Simulation summary

compound  symmetry  theory  result
tetragonal RhPt6Ag  P4/mmm  r2SCAN meta-GGA  stiffness coefficient c11 314 GPa; stiffness coefficient c12 193 GPa; stiffness coefficient c13 202 GPa; stiffness coefficient c33 310 GPa; stiffness coefficient c44 98.3 GPa; stiffness coefficient c66 96.0 GPa
rhombohedral CrZr6I12  R-3  r2SCAN+rVV10  stiffness coefficient c15 -0.2 GPa
orthorhombic CaTeO4  Pbcn  r2SCAN meta-GGA  stiffness coefficient c44 56.0 GPa; stiffness coefficient c55 59.1 GPa; stiffness coefficient c66 25.3 GPa
orthorhombic TiVB4  Immm  r2SCAN meta-GGA  stiffness coefficient c11 698 GPa; stiffness coefficient c12 91.9 GPa; stiffness coefficient c13 115 GPa; stiffness coefficient c22 697 GPa; stiffness coefficient c23 118 GPa; stiffness coefficient c33 479 GPa
rhombohedral KTlO2  R-3m  r2SCAN meta-GGA  stiffness coefficient c11 140 GPa; stiffness coefficient c12 84.7 GPa; stiffness coefficient c13 48.4 GPa; stiffness coefficient c33 133 GPa; stiffness coefficient c44 32.5 GPa; stiffness coefficient c14 -4.5 GPa
monoclinic Li2MnSnS4  Pc  r2SCAN meta-GGA  stiffness coefficient c11 69.6 GPa; stiffness coefficient c12 25.7 GPa; stiffness coefficient c13 24.4 GPa; stiffness coefficient c22 64.6 GPa; stiffness coefficient c23 30.7 GPa; stiffness coefficient c33 56.3 GPa
tetragonal Ni8Zn  I4/mmm  r2SCAN meta-GGA  stiffness coefficient c11 362 GPa; stiffness coefficient c12 88.3 GPa; stiffness coefficient c13 170 GPa; stiffness coefficient c33 287 GPa; stiffness coefficient c44 136 GPa; stiffness coefficient c66 55.6 GPa
triclinic C28H38Cl2Cu2N2P2PtS2  P-1  r2SCAN+rVV10  stiffness coefficient c45 2.6 GPa; stiffness coefficient c46 2.2 GPa; stiffness coefficient c56 2.5 GPa
ZrTiCu  P4/nmm  r2SCAN meta-GGA  stiffness coefficient c11 184 GPa; stiffness coefficient c12 70.8 GPa; stiffness coefficient c13 105 GPa; stiffness coefficient c33 173 GPa; stiffness coefficient c44 62.6 GPa; stiffness coefficient c66 47.9 GPa
monoclinic Pd2Cu2Zn3  C2/m  r2SCAN meta-GGA  stiffness coefficient c11 221 GPa; stiffness coefficient c12 134 GPa; stiffness coefficient c13 95.9 GPa; stiffness coefficient c22 208 GPa; stiffness coefficient c23 120 GPa; stiffness coefficient c33 218 GPa
monoclinic Ca3AlP3  P21/c  r2SCAN meta-GGA  stiffness coefficient c46 1.5 GPa
tetragonal Rh4ZnSi2  P4/mmm  r2SCAN meta-GGA  stiffness coefficient c11 360 GPa; stiffness coefficient c12 174 GPa; stiffness coefficient c13 144 GPa; stiffness coefficient c33 414 GPa; stiffness coefficient c44 78.5 GPa; stiffness coefficient c66 128 GPa
triclinic Dy2Co(SO4)2(TeO3)2  P-1  r2SCAN+U  stiffness coefficient c24 1.2 GPa; stiffness coefficient c25 -11.0 GPa; stiffness coefficient c26 -2.3 GPa; stiffness coefficient c34 9.5 GPa; stiffness coefficient c35 -4.2 GPa; stiffness coefficient c36 11.9 GPa
triclinic Ta4Nb7  P-1  r2SCAN meta-GGA  stiffness coefficient c24 -0.6 GPa; stiffness coefficient c25 10.8 GPa; stiffness coefficient c26 6.1 GPa; stiffness coefficient c34 -0.6 GPa; stiffness coefficient c35 -9.8 GPa; stiffness coefficient c36 -5.9 GPa
monoclinic C10H6Br6HgN2  C2/m  r2SCAN+rVV10  stiffness coefficient c44 1.7 GPa; stiffness coefficient c55 5.4 GPa; stiffness coefficient c66 7.7 GPa; stiffness coefficient c15 -1.8 GPa; stiffness coefficient c25 0.9 GPa; stiffness coefficient c35 -1.6 GPa
MgRh3Zn2  P4/mmm  r2SCAN meta-GGA  stiffness coefficient c11 238 GPa; stiffness coefficient c12 132 GPa; stiffness coefficient c13 129 GPa; stiffness coefficient c33 232 GPa; stiffness coefficient c44 99.0 GPa; stiffness coefficient c66 100 GPa
thiospinel Lu2FeS4  -  r2SCAN meta-GGA  stiffness coefficient c11 105 GPa; stiffness coefficient c12 58.1 GPa; stiffness coefficient c44 37.8 GPa
Li5La5Si4N12  P-4b2  r2SCAN meta-GGA  stiffness coefficient c11 232 GPa; stiffness coefficient c12 101 GPa; stiffness coefficient c13 83.3 GPa; stiffness coefficient c33 238 GPa; stiffness coefficient c44 79.1 GPa; stiffness coefficient c66 83.0 GPa
monoclinic Sr3Ga2Sb4  C2/c  r2SCAN+rVV10  stiffness coefficient c11 72.2 GPa; stiffness coefficient c12 19.3 GPa; stiffness coefficient c13 25.3 GPa; stiffness coefficient c22 90.5 GPa; stiffness coefficient c23 21.2 GPa; stiffness coefficient c33 60.3 GPa
monoclinic RbSO2F  P21/m  r2SCAN meta-GGA  stiffness coefficient c11 36.6 GPa; stiffness coefficient c12 19.5 GPa; stiffness coefficient c13 7.4 GPa; stiffness coefficient c22 32.5 GPa; stiffness coefficient c23 6.2 GPa; stiffness coefficient c33 30.5 GPa
Au2InAl  P21/m  r2SCAN meta-GGA  stiffness coefficient c11 134 GPa; stiffness coefficient c12 107 GPa; stiffness coefficient c13 66.2 GPa; stiffness coefficient c22 151 GPa; stiffness coefficient c23 89.4 GPa; stiffness coefficient c33 109 GPa
monoclinic Ca2YScTe4  P2/m  r2SCAN+rVV10  stiffness coefficient c46 18.5 GPa
monoclinic Ca2LaAgSe4  P2/m  r2SCAN+rVV10  stiffness coefficient c44 33.3 GPa; stiffness coefficient c55 32.0 GPa; stiffness coefficient c66 24.4 GPa; stiffness coefficient c15 -11.0 GPa; stiffness coefficient c25 5.1 GPa; stiffness coefficient c35 -3.8 GPa
monoclinic CaMg2Au8  C2/m  r2SCAN meta-GGA  stiffness coefficient c46 -1.4 GPa